Simulation summary

Calculations on monoclinic Fe1 Ni8 Pt3 (P2/m) ((100) biaxial strain, ε = -3%) with DFT-PBEsol (remark: doubtful) yield an E_strained − E_unstrained of 25.55 meV/atom. With DFT (LDA), we obtain for B20 PtAl an average DOS within approximately ±0.2 eV of the Fermi level of 0.218 states/eV per atom. Calculations on SrSbAsO6 (P-31c) with DFT-PBEsol (remark: doubtful) yield a reciprocal of the direction-averaged inverse hole effective mass of 4.403 m0. Calculations on AgAlSiTe2Se2 (C2) (C2 order with 100% unlike pairs) with DFT-HSE06 yield a computed electronic band gap of 2.6 eV. With vdW-DF2, we obtain for 2H-WS2 (P63/mmc) a K_0 of 51 GPa. Experimentally, WS2 (P63/mmc) has a bulk modulus of 61 GPa. With DFT-r2SCAN, we obtain for cubic Ba2 Nb1 O6 Tl1 (Fm-3m) a computed minimum direct band gap of 2.884 eV. Calculations on orthorhombic S3 Sb1 (Cmcm) with r²SCAN+D3(BJ) yield an average DOS within approximately ±0.2 eV of the Fermi level of 0.523 states/eV per atom. With DFT-r2SCAN, we obtain for TaV2Ge2 (P4/mbm) (+1% uniaxial strain along [100]) an average DOS within approximately ±0.2 eV of the Fermi level of 0.673 states/eV per atom, an E_strained − E_unstrained of -1.886 meV/atom and a uniaxial tensile stress (negative in compression) of -1.133 GPa. Calculations on monoclinic Br2 Hg1 Pb2 S2 (C2/m) with DFT-HSE06 yield a computed electronic band gap of 2.9 eV. Calculations on trigonal Ca1 I6 Rb1 Sb1 (P312) with PET-MAD-S 1.6 (machine-learned potential) (remark: without LO-TO splitting) yield a highest Γ-point phonon frequency of 185 cm-1. Calculations on tetragonal Al5 Pt2 Ti1 (I4/mmm) with DFT-r2SCAN yield an atomic volume of 15 Å^3/atom. Calculations on trigonal As3 Ga3 In1 Sb1 (P3m1) with BEEF-vdW (remark: without LO-TO splitting) yield a highest Γ-point phonon frequency of 237 cm-1.